Calculated properties

- hcp Zn (space group P63/mmc), (10-10) single crystal, in-plane transport perpendicular to [-12-10], fully diffuse surface scattering (p = 0): r²SCAN + a Boltzmann size-effect model (remark: not checked against measurements) square-wire resistivity at 295 K and 5 nm linewidth 20.7 uOhm cm, square-wire resistivity at 295 K and 10 nm linewidth 14.3 uOhm cm, square-wire resistivity at 295 K and 20 nm linewidth 10.9 uOhm cm
- L12 ScIr3 (space group Pm-3m), orientation-averaged, single crystal, diffuse surface scattering (p = 0): r²SCAN + a Boltzmann size-effect model (remark: not checked against measurements; its bulk resistivity comes from a calculation that missed its lab check) square-wire resistivity at 295 K and 5 nm linewidth 34.5 uOhm cm, square-wire resistivity at 295 K and 10 nm linewidth 27.7 uOhm cm, square-wire resistivity at 295 K and 20 nm linewidth 24.4 uOhm cm, square-wire resistivity at 295 K and 50 nm linewidth 22.5 uOhm cm
- D022 HfGa3 (space group I4/mmm), averaged over orientations, single crystal with fully diffuse surfaces: RPBE + a Boltzmann size-effect model (remark: not checked against measurements; its bulk resistivity comes from a calculation that missed its lab check) square-wire resistivity at 295 K and 5 nm linewidth 42.4 uOhm cm, square-wire resistivity at 295 K and 10 nm linewidth 27.4 uOhm cm, square-wire resistivity at 295 K and 20 nm linewidth 19.9 uOhm cm, square-wire resistivity at 295 K and 50 nm linewidth 15.5 uOhm cm
- Ti2InC (space group P63/mmc), (11-20) top surface, current along [1-100], single crystal with fully diffuse surfaces: r²SCAN + a Boltzmann size-effect model (remark: not checked against measurements; its bulk resistivity comes from a calculation that missed its lab check) square-wire resistivity at 295 K and 5 nm linewidth 22.9 uOhm cm, square-wire resistivity at 295 K and 10 nm linewidth 16.2 uOhm cm, square-wire resistivity at 295 K and 20 nm linewidth 12.6 uOhm cm
- antifluorite Rh2P, orientation-averaged, single crystal, diffuse surface scattering (p = 0): PBEsol + a Boltzmann size-effect model (remark: not checked against measurements; its bulk resistivity comes from a calculation that missed its lab check) square-wire resistivity at 295 K and 5 nm linewidth 21.9 uOhm cm, square-wire resistivity at 295 K and 10 nm linewidth 12.9 uOhm cm, square-wire resistivity at 295 K and 20 nm linewidth 8.30 uOhm cm, square-wire resistivity at 295 K and 50 nm linewidth 5.49 uOhm cm
- YAu2Si2 (space group I4/mmm), averaged over orientations, single crystal with fully diffuse surfaces: r²SCAN + a Boltzmann size-effect model (remark: not checked against measurements; its bulk resistivity comes from a calculation that missed its lab check) square-wire resistivity at 295 K and 5 nm linewidth 52.1 uOhm cm, square-wire resistivity at 295 K and 10 nm linewidth 35.0 uOhm cm, square-wire resistivity at 295 K and 20 nm linewidth 26.3 uOhm cm, square-wire resistivity at 295 K and 50 nm linewidth 21.3 uOhm cm
- CuAl2-type AgIn2, (101) single crystal, in-plane transport perpendicular to [11-1], fully diffuse surface scattering (p = 0): r²SCAN + a Boltzmann size-effect model (remark: not checked against measurements; its bulk resistivity comes from a calculation that missed its lab check) square-wire resistivity at 295 K and 5 nm linewidth 29.4 uOhm cm, square-wire resistivity at 295 K and 10 nm linewidth 21.0 uOhm cm, square-wire resistivity at 295 K and 20 nm linewidth 16.8 uOhm cm
- rock-salt ZrN, (111) single crystal, transport along [10-1], fully diffuse surface scattering (p = 0): r²SCAN + a Boltzmann size-effect model (remark: not checked against measurements; its bulk resistivity comes from a calculation that missed its lab check; the phonons aren't converged) square-wire resistivity at 295 K and 5 nm linewidth 27.5 uOhm cm, square-wire resistivity at 295 K and 10 nm linewidth 20.4 uOhm cm, square-wire resistivity at 295 K and 20 nm linewidth 17.1 uOhm cm
- Au3Cd (space group Pm-3m), (110) single crystal, in-plane transport perpendicular to [001], fully diffuse surface scattering (p = 0): r²SCAN + a Boltzmann size-effect model (remark: not checked against measurements; its bulk resistivity comes from a calculation that missed its lab check) square-wire resistivity at 295 K and 5 nm linewidth 22.5 uOhm cm, square-wire resistivity at 295 K and 10 nm linewidth 14.5 uOhm cm, square-wire resistivity at 295 K and 20 nm linewidth 10.3 uOhm cm
- C54 TiSi2 (space group Fddd), (001) top surface, current in that plane and perpendicular to [110], single crystal with fully diffuse surfaces, with a the shortest axis and c the longest: r²SCAN + a Boltzmann size-effect model (remark: not checked against measurements; its bulk resistivity comes from a calculation that missed its lab check) square-wire resistivity at 295 K and 5 nm linewidth 30.7 uOhm cm, square-wire resistivity at 295 K and 10 nm linewidth 20.7 uOhm cm, square-wire resistivity at 295 K and 20 nm linewidth 15.5 uOhm cm
- MoPt2 (space group Immm), (111) top surface, current along [1-10], single crystal with fully diffuse surfaces: PBEsol + a Boltzmann size-effect model (remark: not checked against measurements; its bulk resistivity comes from a calculation that missed its lab check; the lattice has imaginary phonons at 295 K in one or more functionals) square-wire resistivity at 295 K and 5 nm linewidth 32.4 uOhm cm, square-wire resistivity at 295 K and 10 nm linewidth 23.4 uOhm cm, square-wire resistivity at 295 K and 20 nm linewidth 18.8 uOhm cm
- Pt2Mo-type VNi2 (space group Immm), (001) top surface, current along [100], single crystal with fully diffuse surfaces: r²SCAN + a Boltzmann size-effect model (remark: not checked against measurements; its bulk resistivity comes from a calculation that missed its lab check) square-wire resistivity at 295 K and 5 nm linewidth 15.7 uOhm cm, square-wire resistivity at 295 K and 10 nm linewidth 12.3 uOhm cm, square-wire resistivity at 295 K and 20 nm linewidth 10.7 uOhm cm
- LiPd2Sn (space group Fm-3m), (110) single crystal, in-plane transport perpendicular to [1-10], fully diffuse surface scattering (p = 0): r²SCAN + a Boltzmann size-effect model (remark: not checked against measurements; its bulk resistivity comes from a calculation that missed its lab check; the phonons aren't converged; the lattice has imaginary phonons at 295 K in one or more functionals) square-wire resistivity at 295 K and 5 nm linewidth 28.1 uOhm cm, square-wire resistivity at 295 K and 10 nm linewidth 19.0 uOhm cm, square-wire resistivity at 295 K and 20 nm linewidth 14.1 uOhm cm
- SrAg2Si2 (space group I4/mmm), averaged over orientations, single crystal with fully diffuse surfaces: RPBE + a Boltzmann size-effect model (remark: not checked against measurements; its bulk resistivity comes from a calculation that missed its lab check) square-wire resistivity at 295 K and 5 nm linewidth 43.5 uOhm cm, square-wire resistivity at 295 K and 10 nm linewidth 27.5 uOhm cm, square-wire resistivity at 295 K and 20 nm linewidth 19.3 uOhm cm, square-wire resistivity at 295 K and 50 nm linewidth 14.5 uOhm cm
- α-MoSi2 (space group I4/mmm), (110) single crystal, transport along [1-11], fully diffuse surface scattering (p = 0): r²SCAN + a Boltzmann size-effect model (remark: not checked against measurements; its bulk resistivity comes from a calculation that missed its lab check) square-wire resistivity at 295 K and 5 nm linewidth 133 uOhm cm, square-wire resistivity at 295 K and 10 nm linewidth 72.5 uOhm cm, square-wire resistivity at 295 K and 20 nm linewidth 42.2 uOhm cm
- B2 RuGa, (110) single crystal, transport along [001], fully diffuse surface scattering (p = 0): r²SCAN + a Boltzmann size-effect model (remark: not checked against measurements; its bulk resistivity comes from a calculation that missed its lab check) square-wire resistivity at 295 K and 5 nm linewidth 19.7 uOhm cm, square-wire resistivity at 295 K and 10 nm linewidth 14.9 uOhm cm, square-wire resistivity at 295 K and 20 nm linewidth 12.5 uOhm cm
- ScRu3C (space group Pm-3m), (001) single crystal, transport along [100], fully diffuse surface scattering (p = 0): r²SCAN + a Boltzmann size-effect model (remark: not checked against measurements; its bulk resistivity comes from a calculation that missed its lab check) square-wire resistivity at 295 K and 5 nm linewidth 47.6 uOhm cm, square-wire resistivity at 295 K and 10 nm linewidth 30.0 uOhm cm, square-wire resistivity at 295 K and 20 nm linewidth 21.2 uOhm cm
- ScNi2Si2 (space group I4/mmm), (111) single crystal, in-plane transport perpendicular to [1-10], fully diffuse surface scattering (p = 0): r²SCAN + a Boltzmann size-effect model (remark: not checked against measurements; its bulk resistivity comes from a calculation that missed its lab check) square-wire resistivity at 295 K and 5 nm linewidth 23.2 uOhm cm, square-wire resistivity at 295 K and 10 nm linewidth 17.3 uOhm cm, square-wire resistivity at 295 K and 20 nm linewidth 14.3 uOhm cm
- Ti2PbC MAX phase, (11-20) single crystal, in-plane transport perpendicular to [1-100], fully diffuse surface scattering (p = 0): r²SCAN + a Boltzmann size-effect model (remark: not checked against measurements; its bulk resistivity comes from a calculation that missed its lab check) square-wire resistivity at 295 K and 5 nm linewidth 116 uOhm cm, square-wire resistivity at 295 K and 10 nm linewidth 87.9 uOhm cm, square-wire resistivity at 295 K and 20 nm linewidth 72.5 uOhm cm
- Cu2As (space group P4/nmm), (110) single crystal, transport along [1-10], fully diffuse surface scattering (p = 0): r²SCAN + a Boltzmann size-effect model (remark: not checked against measurements; its bulk resistivity comes from a calculation that missed its lab check) square-wire resistivity at 295 K and 5 nm linewidth 29.2 uOhm cm, square-wire resistivity at 295 K and 10 nm linewidth 20.3 uOhm cm, square-wire resistivity at 295 K and 20 nm linewidth 16.0 uOhm cm
- Ti2Rh (space group I4/mmm), (001) top surface, current in that plane and perpendicular to [100], single crystal with fully diffuse surfaces: r²SCAN + a Boltzmann size-effect model (remark: not checked against measurements; its bulk resistivity comes from a calculation that missed its lab check) square-wire resistivity at 295 K and 5 nm linewidth 38.0 uOhm cm, square-wire resistivity at 295 K and 10 nm linewidth 22.8 uOhm cm, square-wire resistivity at 295 K and 20 nm linewidth 15.2 uOhm cm
- MgAg2Zn (space group Fm-3m), orientation-averaged, single crystal, diffuse surface scattering (p = 0): RPBE + a Boltzmann size-effect model (remark: not checked against measurements; its bulk resistivity comes from a calculation that missed its lab check) square-wire resistivity at 295 K and 5 nm linewidth 23.4 uOhm cm, square-wire resistivity at 295 K and 10 nm linewidth 14.5 uOhm cm, square-wire resistivity at 295 K and 20 nm linewidth 9.97 uOhm cm, square-wire resistivity at 295 K and 50 nm linewidth 7.28 uOhm cm
- PtAg3 (space group Pm-3m), (001) single crystal, in-plane transport perpendicular to [100], fully diffuse surface scattering (p = 0): r²SCAN + a Boltzmann size-effect model (remark: not checked against measurements; its bulk resistivity comes from a calculation that missed its lab check) square-wire resistivity at 295 K and 5 nm linewidth 25.2 uOhm cm, square-wire resistivity at 295 K and 10 nm linewidth 13.8 uOhm cm, square-wire resistivity at 295 K and 20 nm linewidth 8.02 uOhm cm
- nickeline (NiAs) (space group P63/mmc), (0001) single crystal, in-plane transport perpendicular to [11-20], fully diffuse surface scattering (p = 0): r²SCAN + a Boltzmann size-effect model (remark: not checked against measurements; its bulk resistivity comes from a calculation that missed its lab check; the lattice has imaginary phonons at 295 K in one or more functionals) square-wire resistivity at 295 K and 5 nm linewidth 36.2 uOhm cm, square-wire resistivity at 295 K and 10 nm linewidth 25.3 uOhm cm, square-wire resistivity at 295 K and 20 nm linewidth 20.0 uOhm cm